Calculated properties

At the r²SCAN+rVV10 level, a surface Al atom (bonded to 5 O; 1.5 Å below the adsorbate-free surface's top heavy atom) beside intact adsorbed BCl3 on bare α-Al2O3(0001) (coverage 0.73 per nm²) (remark: at best metastable, as a reacted form is lower; a bond of the surface opens) shows a shortest Al-O bond distance of 1.80 Å and a d_max(Al–O) of 1.90 Å.